formula & functional & shortest nearest-neighbour distance across the interface [Å] & interface dipole [eV] \\
\hline
Pm$\bar{3}$m NdHg(110)/R$\bar{3}$m RbErO$_{2}$(10$\bar{1}$4) stack & r2SCAN+rVV10 & 2.30 & 2.89 \\